First-principles data

monoclinic BaPbO₂ (C2/c, no. 15); DFT-r2SCAN; density-of-states mass of the electrons 0.73 mₑ; density-of-states mass of the holes 1.21 mₑ; mean hole mass in r2SCAN 0.93 mₑ; electrons' least distance to the next band, among the states near their edge 1.26 eV; electron mass in the lightest direction 0.41 mₑ; electron mass in the heaviest direction 1.46 mₑ
orthorhombic Au₂SnO₃ (P2₁2₁2₁, no. 19); DFT-r2SCAN; density-of-states mass of the electrons 0.58 mₑ; density-of-states mass of the holes 2.88 mₑ; electrons' least distance to the next band, among the states near their edge 0.00 eV; electron mass in the lightest direction 0.22 mₑ; electron mass in the heaviest direction 0.59 mₑ; distance from the electrons' edge to the other spin's 0.00 eV
2H-barium nickelate (P6₃/mmc, no. 194); r²SCAN+U+rVV10, without spin-orbit coupling, at 300 K; density-of-states mass of the electrons 6.52 mₑ; density-of-states mass of the holes 7.86 mₑ
Ca2Ni3O8 (C2/m); DFT-r2SCAN; density-of-states mass of the electrons 5.90 mₑ; density-of-states mass of the holes 11.20 mₑ; electrons' least distance to the next band, among the states near their edge 0.18 eV; electron mass in the lightest direction 1.06 mₑ; electron mass in the heaviest direction 13.88 mₑ; distance from the electrons' edge to the other spin's 0.00 eV
hexagonal CsHg(NO₃)Br₂ (P6₃/mmc, no. 194); r²SCAN+rVV10; density-of-states mass of the electrons 1.14 mₑ; density-of-states mass of the holes 30.04 mₑ; electrons' least distance to the next band, among the states near their edge 0.17 eV; electron mass in the lightest direction 0.76 mₑ; electron mass in the heaviest direction 1.56 mₑ; distance from the electrons' edge to the other spin's 0.00 eV
Ca2Sn3O8 (C2/m); DFT-r2SCAN; density-of-states mass of the electrons 0.38 mₑ; density-of-states mass of the holes 14.19 mₑ; electrons' least distance to the next band, among the states near their edge 3.26 eV; electron mass in the lightest direction 0.33 mₑ; electron mass in the heaviest direction 0.44 mₑ; distance from the electrons' edge to the other spin's 0.00 eV
α-hafnium tungstate; r²SCAN+rVV10; density-of-states mass of the electrons 11.09 mₑ; density-of-states mass of the holes 11.10 mₑ; electrons' least distance to the next band, among the states near their edge 0.00 eV; electron mass in the lightest direction 3.78 mₑ; electron mass in the heaviest direction 3.78 mₑ; distance from the electrons' edge to the other spin's 0.00 eV
orthorhombic HfSnTe₄ (Cmc2₁, no. 36); DFT-r2SCAN; density-of-states mass of the electrons 0.94 mₑ; density-of-states mass of the holes 0.62 mₑ; mean hole mass in r2SCAN 0.39 mₑ; electrons' least distance to the next band, among the states near their edge 0.00 eV; electron mass in the lightest direction 0.34 mₑ; electron mass in the heaviest direction 0.59 mₑ
Zn3WN4 (Pmn21); r²SCAN+rVV10; density-of-states mass of the electrons 1.21 mₑ; density-of-states mass of the holes 1.44 mₑ; electrons' least distance to the next band, among the states near their edge 0.00 eV; electron mass in the lightest direction 0.87 mₑ; electron mass in the heaviest direction 1.47 mₑ; distance from the electrons' edge to the other spin's 0.00 eV
zircon-type scandium vanadate (I4₁/amd, no. 141); r²SCAN+rVV10; density-of-states mass of the electrons 1.13 mₑ; density-of-states mass of the holes 4.11 mₑ; electrons' least distance to the next band, among the states near their edge 0.76 eV; electron mass in the lightest direction 0.91 mₑ; electron mass in the heaviest direction 1.31 mₑ; distance from the electrons' edge to the other spin's 0.00 eV
Y3CoO6 (Cmc21); r²SCAN+rVV10; density-of-states mass of the electrons 19.10 mₑ; density-of-states mass of the holes 16.97 mₑ; electrons' least distance to the next band, among the states near their edge 0.00 eV; electron mass in the lightest direction 46.22 mₑ; distance from the electrons' edge to the other spin's 3.09 eV; electrons' distance to the next band at their edge 0.15 eV
CsSmO2 (P63/mmc); DFT-r2SCAN; density-of-states mass of the electrons 1.19 mₑ; density-of-states mass of the holes 2.95 mₑ; electrons' least distance to the next band, among the states near their edge 0.42 eV; electron mass in the lightest direction 0.44 mₑ; electron mass in the heaviest direction 0.69 mₑ; distance from the electrons' edge to the other spin's 0.00 eV
tetragonal SiO₂ (silicon dioxide) (I-42d, no. 122); r²SCAN+rVV10; density-of-states mass of the electrons 0.54 mₑ; density-of-states mass of the holes 8.05 mₑ; electrons' least distance to the next band, among the states near their edge 3.03 eV; electron mass in the lightest direction 0.54 mₑ; electron mass in the heaviest direction 0.54 mₑ; distance from the electrons' edge to the other spin's 0.00 eV [measured: SiO2 (amorphous): electron mass 0.5 m_e (film, tunnelling effective mass, thermally grown thin oxide, Fowler-Nordheim tunnelling)]
P2-sodium cobalt oxide; DFT-r2SCAN; density-of-states mass of the electrons 4.19 mₑ; density-of-states mass of the holes 12.72 mₑ; electrons' least distance to the next band, among the states near their edge 0.20 eV; electron mass in the lightest direction 1.12 mₑ; electron mass in the heaviest direction 1.74 mₑ; distance from the electrons' edge to the other spin's 0.00 eV
Ga3SiCN3 (Pmn21); r²SCAN+rVV10; density-of-states mass of the electrons 0.27 mₑ; density-of-states mass of the holes 1.75 mₑ; electrons' least distance to the next band, among the states near their edge 1.59 eV; electron mass in the lightest direction 0.27 mₑ; electron mass in the heaviest direction 0.30 mₑ; distance from the electrons' edge to the other spin's 0.00 eV
half-Heusler ScPtSb; r²SCAN+rVV10; density-of-states mass of the electrons 2.80 mₑ; density-of-states mass of the holes 1.27 mₑ; electrons' least distance to the next band, among the states near their edge 0.79 eV; electron mass in the lightest direction 1.06 mₑ; electron mass in the heaviest direction 1.06 mₑ; distance from the electrons' edge to the other spin's 0.00 eV